r²SCAN+D3(BJ) gives InScCl6 [C2] an E_f of -1.9 eV per atom.
BEEF-vdW predicts that ScV2O6 [C2/m] (remark: doubtful: it includes the strain energy of another functional's geometry) has an E_f of -2.7 eV per atom.
r2SCAN meta-GGA gives BaLiBiTe3 [P21/m] an E_f of -1.1 eV per atom.
GAM predicts that MnFe2PtCo2 [Cmmm] (remark: doubtful: it includes the strain energy of another functional's geometry) has an E_f of -0.1 eV per atom.